First-principles data

## rhombohedral AgCu3Al3 [R3m, no. 160]
SevenNet-l3i5 (machine-learned potential) results
lowest q = 0 optical phonon frequency ν_opt (minus sign if imaginary): 47.22 cm^-1

## orthorhombic C13H6F4O4Se [P212121, no. 19]
r2SCAN+D3(BJ) results
lowest q = 0 optical phonon frequency ν_opt (minus sign if imaginary): 11.80 cm^-1

## Na2BeGeP2 [P3m1]
PET-OMAD-S (machine-learned potential) results
lowest q = 0 optical phonon frequency ν_opt (minus sign if imaginary): 74.15 cm^-1

## trigonal Li3YAs2 [P-3m1, no. 164]
HSE06 hybrid DFT results
lowest q = 0 optical phonon frequency ν_opt (minus sign if imaginary): 129.8 cm^-1

## La6In3PSe2 [C2/m]
DFT (PBEsol) results
lowest q = 0 optical phonon frequency ν_opt (minus sign if imaginary): 38.74 cm^-1

## Sc6Ni2Ru3 [Immm]
DFT (PBEsol) results
lowest q = 0 optical phonon frequency ν_opt (minus sign if imaginary): 96.66 cm^-1

## cubic TiRhCoZn [F-43m, no. 216]
DFT (PBEsol) results
lowest q = 0 optical phonon frequency ν_opt (minus sign if imaginary): 216.4 cm^-1

## tetragonal Pd2Ga [I4/mcm, no. 140]
r2SCAN meta-GGA results
lowest q = 0 optical phonon frequency ν_opt (minus sign if imaginary): 76.16 cm^-1

## LiLa2CuO2S2 [P-4m2]
SevenNet-l3i5 (machine-learned potential) results
lowest q = 0 optical phonon frequency ν_opt (minus sign if imaginary): 65.60 cm^-1

## monoclinic Be3Zn2CdSe3Te3 [Cm, no. 8]
PET-MAD-S 1.6 (machine-learned potential) results
lowest q = 0 optical phonon frequency ν_opt (minus sign if imaginary): 57.50 cm^-1

## hexagonal LaCuGe [P-6m2, no. 187], biaxial ε_∥ = +1.5%, (0001) plane
r2SCAN meta-GGA results
lowest q = 0 optical phonon frequency ν_opt (minus sign if imaginary): 104.8 cm^-1

## trigonal TiTaMn4 [P-3m1, no. 164]
SevenNet-0 (machine-learned potential) results
lowest q = 0 optical phonon frequency ν_opt (minus sign if imaginary): 62.49 cm^-1

## Zn2SnSiO6 [R3]
rigid-ion Morse (force field) results
lowest q = 0 optical phonon frequency ν_opt (minus sign if imaginary): 134.8 cm^-1

## triclinic C16H10O4S10 [P-1, no. 2], at a pressure of 2 GPa
HSE06+D3(BJ) results
lowest q = 0 optical phonon frequency ν_opt (minus sign if imaginary): 37.49 cm^-1

## cubic ordered Nb3Al0.5In0.5 [Pm-3, no. 200]
PET-MAD-S 1.6 (machine-learned potential) results
lowest q = 0 optical phonon frequency ν_opt (minus sign if imaginary): 85.66 cm^-1

## trigonal ordered HgS0.125Se0.875 [P3m1, no. 156]
SevenNet-0 (machine-learned potential) results
lowest q = 0 optical phonon frequency ν_opt (minus sign if imaginary): 10.68 cm^-1

## triclinic C18H10F3NO6S4 [P-1, no. 2], at a pressure of 3 GPa
rVV10 results
lowest q = 0 optical phonon frequency ν_opt (minus sign if imaginary): 32.13 cm^-1

## monoclinic C6H6N2OS2 [P21, no. 4]
rVV10 results
lowest q = 0 optical phonon frequency ν_opt (minus sign if imaginary): 52.33 cm^-1

## orthorhombic TaCoPtAl5 [Pmm2, no. 25]
MACE-MPA-0 (machine-learned potential) results
lowest q = 0 optical phonon frequency ν_opt (minus sign if imaginary): 64.07 cm^-1

## Li7Pt2 [P-31m]
DFT (PBEsol) results
lowest q = 0 optical phonon frequency ν_opt (minus sign if imaginary): 74.81 cm^-1

## Ni3CoPt4 [C2/m]
PET-OMat-S (machine-learned potential) results
lowest q = 0 optical phonon frequency ν_opt (minus sign if imaginary): 83.45 cm^-1

## orthorhombic K2PdS2 [Pbam, no. 55]
PET-OMAD-S (machine-learned potential) results
lowest q = 0 optical phonon frequency ν_opt (minus sign if imaginary): 45.41 cm^-1

## trigonal Ca2YSe3 [P-3m1, no. 164]
HSE06 hybrid DFT results
lowest q = 0 optical phonon frequency ν_opt (minus sign if imaginary): 93.04 cm^-1

## rhombohedral Li2PbF6 [R3, no. 146]
PBEsol+D3 results
lowest q = 0 optical phonon frequency ν_opt (minus sign if imaginary): 126.2 cm^-1